Cl adsorbed on clean diamond C(100)-2×1 with unbuckled dimers, 4.0 atoms/nm², removal of one surface atom as CCl(g), surface unit cell of 1.01 nm²
functional: rev-vdW-DF2//r²SCAN+rVV10
remark: not checked against measurements; an upper bound; its electronic state is in doubt; r2SCAN+rVV10's magnetism here may be an artefact
E_rem, lowest value among the sites found, any ligands sourced from the surface: 8.69 eV